Within r²SCAN+rVV10, a vacuum-separated HfO2 (001) slab containing 6 cation layers and constructed from the monoclinic structure (space group P21/c) (with 2 × (O replaced by NH) on each face per 26 Å² cell) (remark: not checked against measurements) is found to have a change from the bulk in the spacing between cation layers 1 and 2 (counted from the surface, mean of both faces) of -2.5 %, a change from the bulk in the spacing between cation layers 2 and 3 (counted from the surface, mean of both faces) of 0.9 % and a change from the bulk in the spacing between cation layers 3 and 4 (counted from the surface, mean of both faces) of 1.0 %.